TASK run on LiYBr4 (P2/m), +1% uniaxial strain along [010] finished: calculated band gap = 4.64 eV
HSE run on ZrIr6Al (P4/mmm), +2% strain applied along the [001] axis finished: volume = 14.7 Å³/atom